Calculated properties

La4As3 (space group I-43d)
functional: r2SCAN+rVV10
calculated density: 6.70 g/cm3
energy above the convex hull of competing phases: 21 meV per atom
E_coh: 5.28 eV per atom
total DOS at the Fermi energy: 1.05 per eV per atom

FeTa2S6 (space group P-31m)
functional: r2SCAN+U
calculated density: 5.65 g/cm3

cesium oxide (space group Fm-3m)
functional: r²SCAN
calculated density: 5.04 g/cm3
energy above the convex hull of competing phases: 76 meV per atom
E_coh: 2.44 eV per atom
lab value: Cs2O (CdI2 type): cohesive energy = 173 kcal/mol, or 2.501 eV per atom; Cs2O (R-3m): density = 4.65 g/cm³

Sb3Te2Se (space group P-3m1)
functional: rev-vdW-DF2
calculated density: 6.24 g/cm3
energy above the convex hull of competing phases: 3 meV per atom
total DOS at the Fermi energy: 0.02 per eV per atom

Mo3Zn2N (space group P4_132)
functional: r2SCANh
calculated density: 9.32 g/cm3
energy above the convex hull of competing phases: 43 meV per atom

C18H14O2N4 (space group C2/c)
functional: r2SCAN+D4
calculated density: 1.45 g/cm3
energy above the convex hull of competing phases: 211 meV per atom

chalcopyrite copper aluminum disulfide
functional: r²SCAN
calculated density: 3.50 g/cm3
energy above the convex hull of competing phases: -62 meV per atom
E_coh: 4.32 eV per atom
lab value: density = 3.47 g/cm³ (chalcopyrite)

Ga3AlSb4 (space group P-43m)
functional: r2SCAN+rVV10
calculated density: 5.24 g/cm3
energy above the convex hull of competing phases: 2 meV per atom
E_coh: 3.21 eV per atom

Ba3VO6 (space group P-1)
functional: r²SCAN
calculated density: 5.47 g/cm3
energy above the convex hull of competing phases: 263 meV per atom
E_coh: 5.43 eV per atom
total DOS at the Fermi energy: 0.21 per eV per atom

Zr5Sn3O (space group P6_3/mcm)
functional: r²SCAN
calculated density: 7.74 g/cm3
energy above the convex hull of competing phases: 13 meV per atom
E_coh: 5.71 eV per atom
total DOS at the Fermi energy: 0.55 per eV per atom

Sc2In4O9 (space group P-3c1)
functional: r²SCAN
calculated density: 6.18 g/cm3
energy above the convex hull of competing phases: 41 meV per atom
E_coh: 5.36 eV per atom

ordered Ga0.5Al0.5Sb (space group R3m)
functional: r2SCAN+rVV10
calculated density: 4.90 g/cm3
energy above the convex hull of competing phases: 3 meV per atom
E_coh: 3.31 eV per atom

Pb3As2 (space group R-3m), no spin
functional: r2SCAN+rVV10
calculated density: 8.94 g/cm3
E_coh: 3.19 eV per atom
total DOS at the Fermi energy: 0.167 per eV per atom

Ca2TiO4 (space group I4/mmm)
functional: r²SCAN
calculated density: 3.68 g/cm3
energy above the convex hull of competing phases: 43 meV per atom
E_coh: 6.23 eV per atom

BaCuSb (space group P6_3/mmc)
functional: r2SCAN+rVV10
calculated density: 6.21 g/cm3
energy above the convex hull of competing phases: -22 meV per atom
E_coh: 3.87 eV per atom

Ti2AsTe2 (space group R-3m)
functional: r²SCAN
calculated density: 5.91 g/cm3
energy above the convex hull of competing phases: -3 meV per atom
E_coh: 4.28 eV per atom
total DOS at the Fermi energy: 0.45 per eV per atom